| Compound | Space group | System | Theory | Remark | Result | expt. |
|---|---|---|---|---|---|---|
| Mg3N2 | R-3c | - | r2SCAN | - | a-axis lattice constant 5.378 angstrom; c-axis lattice parameter 14.25 angstrom; D_calc 2.817 g/cc; avg. NN distance r_NN 2.086 angstrom; minimum distance from N to its nearest neighbors 2.086 angstrom; longest N bond length in the first coordination shell 2.196 angstrom | Mg3N2 (body-centred cubic, Ia-3): density = 2.71 g/cm³ |
| Co2Zn2Ge | P-3m1, No. 164 | - | PBEsol | - | wavenumber of the lowest-lying optical phonon at the Brillouin zone centre (negative if imaginary) 119.1 cm^-1 | - |
| LaZn2HgSi | I4mm, No. 107 | - | r2SCAN | - | atomic volume 20.3 Å³/atom | - |
| ordered Cd0.75Hg0.25S0.25Te0.75 | Pm, No. 6 | at a pressure of 1.5 GPa | r2SCANh | - | theoretical band gap 1.09 eV | - |
| KInSe2 | P-3m1 | on the lattice of KScSe2 | r2SCAN | - | avg. NN distance r_NN 2.889 angstrom; ⟨d_NN⟩ (In site, 6-fold coordination) 2.764 angstrom | - |
| chalcopyrite zinc tin antimonide | - | uniaxially strained by -3% along [110] | SOGGA | without LO-TO splitting | highest phonon wavenumber at q = 0 (without LO–TO splitting) 213 cm^-1 | - |
| MgTaPt2 | P4/mmm, No. 123 | - | r2SCAN | - | atomic volume 15.8 Å³/atom | - |
| RbBa2TaO5 | Immm, No. 71 | - | PBEsol | - | wavenumber of the lowest-lying optical phonon at the Brillouin zone centre (negative if imaginary) 51.34 cm^-1; direction-averaged optical dielectric constant 4.214; long-wavelength refractive index n_∞ averaged over polarisation directions 2.053 | - |